Simulation summary

Q: What does PBEsol give for polar orthorhombic (Pca21) HfO2 with Si on 6.25% of the cation sites ((001) film at 0% biaxial strain, one quasi-random Hf30Si2O64 cell, single domain, axis 1 the long one and 3 along the polarization as counted from fluorite) (remark: not checked against measurements)?
A: The effective thin-film piezoelectric coefficient d33,f (substrate-clamped, along the surface normal) is -4.82 pm/V.

Q: What does r²SCAN+rVV10 give for the band of the Si-O stretch of OH bonded to Si (mixed with the motion of the slab's own bonds; 2 modes per cell) on dried a-SiO2 with strained, exposed Si and 1.4 × 10¹⁴ free OH groups per cm² (1.5 nm² cell) (remark: such values missed their lab check in r2SCAN+rVV10; one small patch, and a learned potential made the glass)?
A: The minimum harmonic wavenumber among the band's modes is 955 cm-1 and the maximum harmonic wavenumber among the band's modes is 966 cm-1.

Q: What does r2SCAN give for an O vacancy (charge +1) in a-In-Ga-O (cation ratio In:Ga = 1:1) (remark: not checked against measurements; a learned potential made the glass; such forms are almost never the stable ones; some sites may ionize in a larger cell; some sites aren't minima in HSE06)?
A: The σ of the entire EPR pattern (In, Ga and H hfs), avg. of 26 sites is 224.9 mT, the rms width of the whole ESR spectrum from In, Ga and H hyperfine splittings (smallest of 26 sites) is 48.5 mT, the largest overall EPR linewidth (standard deviation) from In, Ga and H hyperfine interactions across 26 sites is 784.3 mT and the 1σ spread over 26 sites in the rms width of the full EPR spectrum due to In, Ga and H hyperfine splittings is 197.4 mT.

Task: estimate the RPBE//rev-vdW-DF2 result for SiClI adsorbed on Co/Si-terminated CoSi(100) (remark: the same calculation in rev-vdW-DF2 missed its lab check).
Answer: E_f (vs. HCl(g), SiH4(g), HI(g), H2(g)) -1.99 eV

Q: What does rev-vdW-DF2//r²SCAN+rVV10 give for the reaction Zr* + 4 F* + THF(g) → Zr vacancy + ZrF4(THF)(g) at a top Zr atom (originally bonded to already come out onto the surface, 6.4 Å from its site, and has 6 F) on fluorinated m-ZrO2(-111) with 18.0 F/nm² (in a rebuilt form of the surface, 1.33 nm² cell) (remark: not checked against measurements; the surface has many rebuilt forms, and lower ones may exist; the surface is metastable, as it has a lower form)?
A: The overall reaction energy per atom removed is 1.12 eV.

Q: What does r²SCAN+rVV10 give for the reaction RuO4 → RuO3* + O* at a full inhibitor layer of butanethiol (bound by BuSH → C4H9S* + ½ H2; 6.1 per nm²) on bare Cu(111) (1.48 nm² cell) (remark: not checked against measurements; includes a rearrangement of the surface; the inhibitors move aside, over an unknown barrier)?
A: The energy of the adsorbed products relative to the separated reactants is -2.01 eV.

Q: What does HSE06 on r²SCAN geometries give for an O atom (bonded to 2 In, 1 Ga and 1 Zn; 2.51 Å from the defect) at interstitial H (charge -1; as H on metal; nearest metals In at 1.9 Å, In at 2.0 Å, Ga at 2.8 Å, Ga at 3.0 Å and In at 3.3 Å) in amorphous multicomponent oxide with In, Ga and Zn cations in a mole ratio of 2:2:1 (remark: such values missed their lab check; a learned potential made the glass; usually not the lowest form at this charge)?
A: The oxygen-17 quadrupolar coupling C_Q is 2.51 MHz.

Q: What does r2SCAN give for an O atom (bonded to 3 In and 1 Zn; to 2 In and 1 Zn without the defect; 3.01 Å from the defect) at an O vacancy holding two H (charge 0; as two H on metals; the missing O was bonded to 1 In, 1 Ga and 1 Zn; nearest metals Zn at 2.6 Å, In at 2.6 Å, Ga at 2.7 Å, Zn at 2.9 Å and Zn at 3.2 Å) in amorphous InGaZnO4 of low density (5.53 g/cm³) (remark: such values missed their lab check; a learned potential made the glass)?
A: The oxygen-17 quadrupolar coupling C_Q is -3.29 MHz and the electric field gradient asymmetry parameter is 0.69.

Q: What does r²SCAN+rVV10 give for (Mg, Ta) co-doped rutile TiO2 with 4 Mg and 8 Ta on Ti sites in 12 formula units (lowest arrangement found, stress-free, space group P42/mnm) (remark: not checked against measurements)?
A: The relative contribution of O orbitals to the VB edge is 1, the Ta weight at the conduction band minimum (CBM) is 0.91 and the O weight at the conduction band minimum (CBM) is 0.09.

Q: What does r²SCAN-D4//ωB97X-D3(BJ) give for gaseous Nb(vinyl)F4 (name: tetrafluoro(vinyl)niobium) (remark: not checked against measurements)?
A: The ionisation energy (vertical) is 10.93 eV, the AIE is 9.51 eV, the E(neutral) − E(anion) with both at the neutral equilibrium geometry is 0.88 eV, the adiabatic electron affinity is 1.56 eV and the anion vertical electron detachment energy (VEDE) is 1.99 eV.

Q: What does PBEsol give for monoclinic (P21/c) Hf0.5Zr0.5O2 where La and Al occupy 3.12% and 3.12% of the cation sites and compensating vacancies occupy 1.56% of the O sites (stress-free, one quasi-random Hf15Zr15LaAlO63 cell) (remark: not checked against measurements)?
A: The orientationally averaged ε∞ is 5.07.

Task: estimate the HSE06 result for Fe on Ge's site in zinc-blende GeSi (space group F-43m).
Answer: dNN(Fe–Si) at q = 0 2.38 angstrom, Fe displacement from the ideal lattice site, charge state 0 0.05 angstrom, dNN(Fe–Si) at q = -1 2.36 angstrom, Fe displacement from the ideal lattice site, charge state -1 0.03 angstrom, dNN(Fe–Si) at q = -2 2.33 angstrom and Fe displacement from the ideal lattice site, charge state -2 0.07 angstrom

Task: estimate the HSE06-D3(BJ)//r²SCAN+rVV10 result for the etch step F2(g) → 2 F (together on a further Si), with the surface's Si-Si and Si-H parted (the first reaction of F2 near the Si-Si dimer bond of (*Si)2(*SiH)SiF) on Si(100)-(2×1):H with one H on each dimer atom (1.18 nm² cell) (remark: not checked against measurements; other bonds change too).
Answer: energy of reaction, separated reactants to product -7.29 eV

Task: estimate the rev-vdW-DF2 result for the N-terminated (10-11) surface of ε-phase TaN with a layer of adsorbed O atoms (1.12 nm² cell) (remark: the surface itself rearranges).
Answer: Φ(θ = 7.1 nm⁻²) 5.10 eV, mean atoms-in-molecules (Bader) net charge per adsorbate at 7.1 per square nanometre -1.14 e, Φ(θ = 10.7 nm⁻²) 5.67 eV and mean atoms-in-molecules (Bader) net charge per adsorbate at 10.7 per square nanometre -1.08 e

Task: estimate the PBE0-D3(BJ)//ωB97X-D3(BJ) result for the gas-phase dissociation CF3NF2 → NF2CF2 + F (parent molecule: pentafluoromethylamine) (remark: not checked against measurements).
Answer: bond dissociation energy (BDE) at 0 K 5.21 eV

Q: What does r²SCAN ΔSCF on r²SCAN+rVV10 geometries give for a surface Hf atom (bonded to 6 O, and to O of the adsorbate; 1.6 Å below the adsorbate-free surface's top heavy atom; one of 2 alike) beside the adsorbed product of the step O-H* + Ti(OiPr)4 → O-Ti(OiPr)3* + iPrOH on HfO2(-111) (monoclinic, hydroxylated, 2.3 terminal OH nm⁻² + 2.3 bridging OH nm⁻²) (coverage 0.76 per nm²) (remark: its lab check passed, but had no case like this; the product may have lower forms; less sure for a transition metal in a compound)?
A: The hafnium 4f7/2 core-electron binding energy shift (ΔCEBE) from the same level in the substrate is 0.11 eV, the initial-state component of the Hf 4f7/2 binding energy shift with respect to the substrate line is 0.03 eV and the final-state (screening) contribution to the Hf 4f7/2 binding energy shift from the substrate line is 0.08 eV.

Q: What does LAK on r²SCAN geometries give for an In atom (bonded to 6 O; 3.24 Å from the defect) at an O vacancy (charge 0; the missing O was bonded to 3 In; nearest metals In at 1.7 Å, In at 1.8 Å, In at 2.2 Å, In at 3.2 Å and Ga at 3.6 Å) in amorphous multicomponent oxide with In, Ga and Zn cations in a mole ratio of 3:1:1 (remark: such values missed their lab check, which had only other elements; a learned potential made the glass)?
A: The ¹¹⁵In C_Q is 206 MHz.

Task: estimate the HSE06 on r²SCAN geometries result for an O atom (neighbours Zn at 1.95 Å (which has 4 O), In at 2.17 Å (5 O), In at 2.23 Å (6 O), In at 2.23 Å (4 O); 3.13 Å from the defect) at an O vacancy holding one H (charge 0; as H on metal; the missing O was bonded to 2 In and 1 Zn; nearest metals Zn at 1.8 Å, In at 2.1 Å, In at 2.4 Å, Zn at 2.9 Å and Ga at 3.6 Å) in amorphous multicomponent oxide with In, Ga and Zn cations in a mole ratio of 2:1:2 (remark: not checked against measurements; a learned potential made the glass; this form is never the stable one in HSE06).
Answer: ¹⁷O Fermi contact term -45.3 MHz, oxygen-17 principal hyperfine parameter A of smallest magnitude -33.4 MHz, ¹⁷O HFC tensor principal value of intermediate magnitude -33.5 MHz and largest-magnitude principal value of the ¹⁷O hyperfine tensor -68.9 MHz

Q: What does harmonic transition-state theory on rev-vdW-DF2 give for SiH* + * → H* + Si* on Ir(111), with * a surface site (remark: this method missed its lab check on barriers; the saddle is mainly another motion than the bond's breaking)?
A: The log10 of the forward rate constant in s⁻¹ at 200 °C is 6.1, the log10 of the forward rate constant in s⁻¹ at 300 °C is 7.3, the log10 of the forward rate constant in s⁻¹ at 400 °C is 8.2 and the log10 of the reverse rate constant in s⁻¹ at 300 °C, per site at unit coverages is 7.0.

Q: What does rev-vdW-DF2//r²SCAN+rVV10 give for the reaction SiH3CH3(g) → SiH2CH3* + H* (dissociative adsorption) at two neighbouring atoms of a step's edge (bare Si and bare Si) on otherwise H-covered 4H-SiC(000-1) with bilayer steps (2.62 nm² cell) (remark: r2SCAN+rVV10 missed its lab check on barriers; a barrierless path may exist; a spin crossing wasn't calculated; its electronic state is in doubt)?
A: The forward reaction barrier from the adsorbed state is -0.05 eV, the activation energy for the back reaction is 2.59 eV and the effective energy barrier (largest climb from any state to any later state on the path) is 0.00 eV.

Q: What does HSE06 on r²SCAN geometries give for the vacancy Frank partial in AlAs (space group F-43m) (Burgers vector 1/3⟨111⟩, line along ⟨110⟩, fault plane (111), lowest core structure found, dipole array with cores 17 Å apart) (remark: this method missed its lab check)?
A: The highest occupied electronic state of the two cores, referenced to the bulk valence band edge (bulk Eg = 2.09 eV) is 0.56 eV and the lowest unoccupied state above the bulk valence band maximum, over both dislocation cores, for a bulk band gap of 2.09 eV is 1.89 eV.

Q: What does transition-state theory on HSE06-D3(BJ)//r²SCAN+rVV10 give for tricarbonyl(trimethylenemethane)ruthenium adsorbed on Cu2O(100) with 5.6 bridging OH/nm² (model of native copper oxide) (1.43 nm² cell, gas at 10 Pa) (remark: not checked against measurements)?
A: The log10(θ) at adsorption-desorption equilibrium for the intact molecule, 250 °C, reactions ignored is -6.0.

Q: What does transition-state theory on rev-vdW-DF2 on r²SCAN+rVV10 geometries give for one HF molecule in a-SiCN:H (21 at.% H, Si46N32C26H28) (remark: not checked against measurements; the glass is a bond-switching model; for the intact gas, which may also react with the glass; may be too low, as a cell with no path isn't counted; uncertain by an order of magnitude or more; a real film may be far more permeable; in some cells the gas reacts beyond the saddle, or one of the path's saddles is unconfirmed, so the barrier may be too low)?
A: The 3-cell median of log₁₀ permeability at 200 °C in the dilute limit, with permeability in mol·m/(m²·s·Pa) is -20.5 and the 3-cell median of log₁₀ permeability at 400 °C in the dilute limit, with permeability in mol·m/(m²·s·Pa) is -18.7.

Q: What does HSE06 give for an O vacancy with added N near the interface of amorphous SiO2 on amorphous InGaZnO4 (model 2) (0.5 Å into the amorphous InGaZnO4 from interface 1) (remark: one site in one model; includes a wider rearrangement of the stack; not checked against measurements)?
A: The energy required to remove the N atom to a free neutral atom at fixed defect charge +1 is 2.93 eV and the energy required to remove the N atom to a free neutral atom at fixed defect charge 0 is 4.85 eV.

Q: What does r²SCAN + Boltzmann transport with a constant mean free path give for HfCo6Ge6 (space group P6/mmm) (r2SCAN structure) (remark: this method missed its lab check; the bands' parts of the mean Hall coefficient nearly cancel, so unequal scattering could change even its sign; so anisotropic that a polycrystal's value can lie far from the mean)?
A: The 295 K Hall concentration (unsigned, from the mean Hall coefficient) is 3.21 ×10²² cm⁻³ and the μH/λ at 295 K (mean free path λ in nm) is 1.22 cm2/V·s.

Task: estimate the binary-encounter-Bethe (BEB) theory on Hartree-Fock orbitals with an ωB97M-V threshold result for gaseous SnMe2Br2 (name: dibromodimethyltin) (remark: not checked against measurements).
Answer: σ_ion (total, electron impact, 100 eV) 16.2 Å², σ_ion (total, electron impact, 200 eV) 12.2 Å², σ_ion (total, electron impact, 500 eV) 6.88 Å² and σ_ion (total, electron impact, 1000 eV) 4.10 Å²

Task: estimate the optB88-vdW//rev-vdW-DF2 result for dissociation of adsorbed H2 into 2 adsorbed H atoms on Pt(111) (remark: not checked against measurements).
Answer: ΔrE for separately adsorbed species -0.69 eV

Task: estimate the PBE0-D3(BJ)//ωB97X-D3(BJ) result for the gas-phase dissociative ionization e⁻ + W(C6H6)2 → W(C6H6) + C6H6⁺ + 2 e⁻ (remark: not checked against measurements; a ground state's spin is unsure).
Answer: thermodynamic energy threshold E_thr at 0 K 13.14 eV

Q: What does r²SCAN+rVV10 give for the reaction Si-CH3 + NH3 → Si-NH2 + CH4 of one molecule with one Si-CH3 bond in methylated silica glass (SiCOH) with equal numbers of methyl groups and Si atoms (simulation cell Si22C22O33H66) (at one 1.84 Å bond picked for a low transition state, with the attacked Si bonded to 3 O and 1 C, and the leaving C to 3 H and 1 Si at angles of 111°, 111° and 112° to the bond) (remark: this method missed its lab check on reaction energies; the glass is a bond-switching model)?
A: The change in Gibbs free energy for reaction plus byproduct release to the gas at 1 bar per gaseous species and 25 °C is -0.73 eV, the change in Gibbs free energy for reaction plus byproduct release to the gas at 1 bar per gaseous species and 400 °C is -0.68 eV and the change in Gibbs free energy for reaction plus byproduct release to the gas at 1 bar per gaseous species and 900 °C is -0.61 eV.

Q: What does r²SCAN-D4//ωB97X-D3(BJ) give for dissociative electron attachment to gas-phase SrH2 yielding H⁻ and SrH (remark: not checked against measurements)?
A: The thermodynamic energy threshold E_thr at 0 K is 1.67 eV.

Q: What does LAK give for an amorphous HfO2 layer between (001)-oriented TaN electrodes with an added O coverage of 4.8 nm⁻² (interface 2) (remark: one small model of the interface; the same calculation in HSE06 failed its lab check)?
A: The electron Schottky barrier height at the metal/oxide interface is 1.13 eV.

Task: estimate the r²SCAN on r²SCAN+rVV10 geometries result for a free-standing (100) film of 8 cation layers cut from tetragonal (P42/nmc) Hf0.5Zr0.5O2 (indexed on a 3.6 × 3.6 × 5.2 Å cell, Hf and Zr in alternate planes, at -3% biaxial strain, bare) (remark: not checked against measurements).
Answer: energy of the bulk counterpart under the same strain above the strain-free bulk P21/c phase 143.6 meV per cation